Calculated properties

| crystal | symmetry | system | theory | remark | electron band mass [m0] |
|---|---|---|---|---|---|
| tetragonal Ba₃HfSnO₇ | No. 107 | - | mBJ | - | 0.62 |
| monoclinic Ba₄Zn₂PNAs₂ | No. 6 | -1% isotropic strain within the (001) plane | PBEsol | doubtful | 0.31 |
| orthorhombic lead iodide | No. 62 | - | HSE06 | - | 0.35 |
| Ba4CdO5 | I4/m | - | r²SCAN | - | 0.42 |
| Ag2LaSbTe3S | Pm | on the lattice of Na2LaSbTe3S | HSE06 | doubtful | 0.30 |
| monoclinic C₄H₉PO₄Se | No. 7 | - | rVV10 | doubtful | 2.21 |
| RbKAuP | P21/m | - | HSE06 | - | 0.34 |
| C16H22N2O4S | P1 | - | HLE17 | - | 2.80 |
| rhombohedral SrCu₆F₈ | No. 148 | +1.5% isotropic strain within the (0001) plane | r²SCAN | - | 1.06 |
| BeHgZn3Se5 | C2 | C2 order with 50% unlike pairs | PBEsol | - | 0.09 |
| rhombohedral CsLaIn₂Cl₆ | No. 146 | - | PBEsol | doubtful | 6.87 |
| rhombohedral Au₃TeSe₃Br | No. 160 | - | PBEsol | - | 0.18 |
| tetragonal AgInGeSe₄ | No. 82 | - | r²SCAN | - | 0.15 |
| MgZn7O8 | Cm | - | r²SCAN | - | 0.22 |
| post-perovskite magnesium metagermanate | - | (001) plane strained biaxially by +1%, remaining dimensions unchanged | r²SCAN | - | 0.30 |
| monoclinic PbHf₂ZrO₇ | No. 11 | - | r²SCAN | - | 0.92 |
| Rb3KCu2Sb2 | Pm | -3.6% uniaxial strain along [100], other dimensions held | r²SCAN | doubtful: the cells may differ in a second way, such as a distortion that only some of them made, so their differences needn't come from the stated change | 0.47 |
| rhombohedral BaZnGe₂O₆ | No. 148 | using the SrZnGe₂O₆ cell parameters | HSE06 | - | 0.38 |
| Cs2InBiI6 | R3 | +1.5% shear strain between [1-100] and [0001] | optB88-vdW | doubtful: the cells may differ in a second way, such as a distortion that only some of them made, so their differences needn't come from the stated change | 0.11 |
| trigonal BaPb₂Te₃ | No. 164 | (0001) plane strained biaxially by +1%, remaining dimensions unchanged | GLLB-SC | - | 0.22 |
| rhombohedral bismuth oxyfluoride | No. 166 | +1.5% [1-100]/[0001] shear strain | r²SCAN+D3(BJ) | doubtful | 0.53 |
| Pb3Hf2S7 | I4/mmm | - | LAK | doubtful: the result may have an error that comes from the set-up or the analysis | 0.32 |
| orthorhombic ordered Sr₀.₅Ca₀.₅HfO₃ | No. 31 | - | PBEsol | - | 0.77 |
| triclinic C₄H₁₀N₄O₂ | No. 2 | at p = 2 GPa | HSE06+D3 | doubtful: the cell may not be fully relaxed | 1.60 |